crystal, space group, system, theory, volume [Å³ per atom]
HfN7Ti6, "C2/m, no. 12", uniaxially strained by -0.8% along [001], r²SCAN, 9.8
B12C2Zn, "R-3m, no. 166", -, GGA-PBEsol, 7.7